{"formula": "orthorhombic Y3AsP2O12", "sg": "C222", "xc": "HSE06", "calculated bandgap energy [eV]": 6.03}
{"formula": "tetragonal MnCo4Ga5", "sg": "P4/mmm", "case": "(110) surface plane, 5.9 Å slab", "xc": "HSE06", "calculated bandgap energy [eV]": 0.00}
{"formula": "trigonal Sr6Rh2Ag", "sg": "P-31m", "case": "(11-20) surface plane, 3.7 Å slab", "xc": "HSE06", "calculated bandgap energy [eV]": 0.00}
{"formula": "orthorhombic TiRhSi", "sg": "Pnma", "case": "(100) surface plane, 6.2 Å slab", "xc": "r²SCAN+SOC", "calculated bandgap energy [eV]": 0.00}
{"formula": "cubic dizirconium carbide", "case": "(001) surface plane, 9.3 Å slab", "xc": "HSE06", "remark": "doubtful", "calculated bandgap energy [eV]": 0.27}
{"formula": "orthorhombic In2AlN2P", "sg": "Imm2", "case": "(010) surface plane, 7.5 Å slab", "xc": "mBEEF", "calculated bandgap energy [eV]": 0.00}
{"formula": "CsErS2", "sg": "R-3m", "xc": "HISS", "calculated bandgap energy [eV]": 3.35}
{"formula": "orthorhombic MnPt2Zn8", "sg": "Immm", "case": "(010) surface plane, 3.5 Å slab", "xc": "HSE06", "remark": "not the ground state", "calculated bandgap energy [eV]": 0.00}
{"formula": "orthorhombic BaPtBi3", "sg": "Pmn21", "case": "(010) surface plane, 13.1 Å slab", "xc": "GGA-PBEsol", "calculated bandgap energy [eV]": 0.00}
{"formula": "monoclinic Hf3TaNb2C6", "sg": "C2/m", "case": "(010) surface plane, 4.8 Å slab", "xc": "HSE12s", "calculated bandgap energy [eV]": 0.00}
{"formula": "tetragonal Pt4Ni3Sn", "sg": "I4/mmm", "case": "(100) surface plane, 9.7 Å slab", "xc": "AM05", "calculated bandgap energy [eV]": 0.00}
{"formula": "tetragonal LiYS2", "sg": "I41/amd", "case": "(101) surface plane, 9.7 Å slab", "xc": "HSE06", "calculated bandgap energy [eV]": 3.42}
{"formula": "In3Ga2As4Sb", "sg": "Cm", "case": "(010) surface, 6.4 Å film", "xc": "r²SCAN", "calculated bandgap energy [eV]": 0.62}
{"formula": "monoclinic Zr2WTiTe8", "sg": "C2/m", "case": "2D sheet, 2-layer stack", "xc": "rVV10", "calculated bandgap energy [eV]": 0.00}
{"formula": "WMoGe4", "case": "(110) film, about 9 Å thick, with Ta for the outermost Mo", "xc": "HSE06", "calculated bandgap energy [eV]": 0.00}
{"formula": "Ga2Al3BAs6", "sg": "Cm", "xc": "LDA", "calculated bandgap energy [eV]": 0.52}